the gas-phase ion-pair formation e⁻ + Ta(OMe) → Ta⁺ + OCH3⁻ + e⁻
functional: B2GP-PLYP-D3(BJ)//ωB97X-D3(BJ)
remark: not checked against measurements; spin-contaminated; an atom's spin-orbit lowering may be too small
0 K thermochemical limit for the reaction: 10.48 eV

amorphous-phase InGaZnO4, H atom (neighbours Ga at 1.60 Å (which has 3 O), Zn at 1.82 Å (4 O); nearest O at 2.50 and 2.62 Å) at interstitial H (charge -1; as H on metal; nearest metals Ga at 1.6 Å, Zn at 1.8 Å, Zn at 2.9 Å, Ga at 3.1 Å and Zn at 3.5 Å)
functional: LAK on r2SCAN geometries
remark: such values missed their lab check, which had only other elements; a learned potential made the glass; usually not the lowest form at this charge; includes a lasting rearrangement of the glass
²H QCC (C_Q): 0.062 MHz
asymmetry parameter of the nuclear quadrupole interaction: 0.49